Simulation summary

Compound	Space group	Case	observed	Theory	Formation energy per atom [eV atom⁻¹]
triclinic Zn2WO5	P-1, no. 2	-	-	r2SCAN+rVV10	-2.01
triclinic Cu3Nb2O8	P-1, no. 2	-	-	r2SCAN+U	-1.98
monoclinic Sr3Cu2Se4	C2/m, no. 12	without spin polarization	-	DFT-r2SCAN	-1.58
tetragonal CoAlB	I4/mmm, no. 139	-	-	DFT-r2SCAN	-0.07
monoclinic Sn3O2	P21, no. 4	-	-	r2SCAN+rVV10	-1.14
InAl2MoO6	P-3m1	-	-	DFT-r2SCAN	-2.50
orthorhombic AgHfVO5	Pna21, no. 33	without spin polarization	-	r2SCAN+U	-2.49
Sb2SeBr	R-3m	-	-	r2SCAN+D4	-0.32
orthorhombic RbKAgO(NO3)	Pca21, no. 29	-	-	DFT-r2SCAN	-0.93
MgGaAlSnAs4	I-4	-	-	r2SCAN+rVV10	-0.44
tetragonal vanadium dioxide	P4/nmm, no. 129	-	VO2 (α): formation enthalpy -713.7 kJ/mol (298 K)	r2SCAN+U	-2.34
monoclinic La4CuP4O	Cm, no. 8	-	-	r2SCAN+rVV10	-1.85
rhombohedral CaCuMgVSe4	R3m, no. 160	-	-	DFT-r2SCAN	-1.21
monoclinic BaZrNbSe5	C2/m, no. 12	-	-	r2SCAN+rVV10	-1.56
CuFeRu2O6	C2/m	-	-	r2SCAN+U	-1.23
Ag2GaAlTe4	I-4	-	-	DFT-r2SCAN	-0.39